Within DFT-PBE, CrO6W in P4/mmm (-2% biaxial strain in the (001) plane) is found to have a volume of 12.5 Å³ per atom.